Simulation summary

Calculations on orthorhombic La2Ni5Ga3 (Ibam, No. 72) with r2SCAN meta-GGA yield an optical reflectivity R at 450 nm of 52 %, an optical reflectivity R at 550 nm of 58 %, an optical reflectivity R at 633 nm of 62 % and an optical reflectivity R at 650 nm of 63 %. With r2SCAN+rVV10, we obtain for La6SbTe3S2 (C2/m) an optical reflectivity R at 450 nm of 24 %, an optical reflectivity R at 550 nm of 22 %, an optical reflectivity R at 633 nm of 14 % and an optical reflectivity R at 650 nm of 13 %. With r2SCAN meta-GGA, we obtain for orthorhombic SrMg2Ir (Cmcm, No. 63) an optical reflectivity R at 450 nm of 53 %, an optical reflectivity R at 550 nm of 53 %, an optical reflectivity R at 633 nm of 56 % and an optical reflectivity R at 650 nm of 56 %. Calculations on tetragonal Mg2Rh2Ge (P4/mbm, No. 127) with r2SCAN meta-GGA yield an optical reflectivity R at 450 nm of 48 %, an optical reflectivity R at 550 nm of 50 %, an optical reflectivity R at 633 nm of 52 % and an optical reflectivity R at 650 nm of 53 %. Calculations on Sr2Pt4ZnGa3 (P-4m2) with r2SCAN meta-GGA yield an optical reflectivity R at 450 nm of 50 %, an optical reflectivity R at 550 nm of 58 %, an optical reflectivity R at 633 nm of 63 % and an optical reflectivity R at 650 nm of 63 %. With r2SCAN meta-GGA, we obtain for orthorhombic CaMgIrSn (Cmc21, No. 36) an optical reflectivity R at 450 nm of 42 %, an optical reflectivity R at 550 nm of 44 %, an optical reflectivity R at 633 nm of 52 % and an optical reflectivity R at 650 nm of 54 %. Calculations on monoclinic Sr3Ni2Sn4 (C2/m, No. 12) with r2SCAN meta-GGA yield an optical reflectivity R at 450 nm of 48 %, an optical reflectivity R at 550 nm of 43 %, an optical reflectivity R at 633 nm of 45 % and an optical reflectivity R at 650 nm of 45 %. With r2SCAN meta-GGA, we obtain for monoclinic CoAl2Si2 (C2/m, No. 12) an optical reflectivity R at 450 nm of 53 %, an optical reflectivity R at 550 nm of 53 %, an optical reflectivity R at 633 nm of 55 % and an optical reflectivity R at 650 nm of 55 %. Calculations on CsCl-type LaZn with r2SCAN meta-GGA yield an optical reflectivity R at 450 nm of 66 %, an optical reflectivity R at 550 nm of 63 %, an optical reflectivity R at 633 nm of 58 % and an optical reflectivity R at 650 nm of 58 %. Calculations on monoclinic Li2V6O13 (C2/m, No. 12) with r2SCAN+U yield an optical reflectivity R at 450 nm of 15 %, an optical reflectivity R at 550 nm of 16 %, an optical reflectivity R at 633 nm of 18 % and an optical reflectivity R at 650 nm of 18 %. Calculations on orthorhombic Cu3Au5 (Cmmm, No. 65) with r2SCAN meta-GGA yield an optical reflectivity R at 450 nm of 48 %, an optical reflectivity R at 550 nm of 61 %, an optical reflectivity R at 633 nm of 70 % and an optical reflectivity R at 650 nm of 73 %. Calculations on orthorhombic Ag6Zn6Bi (Immm, No. 71) with r2SCAN meta-GGA yield an optical reflectivity R at 450 nm of 73 %, an optical reflectivity R at 550 nm of 72 %, an optical reflectivity R at 633 nm of 73 % and an optical reflectivity R at 650 nm of 73 %.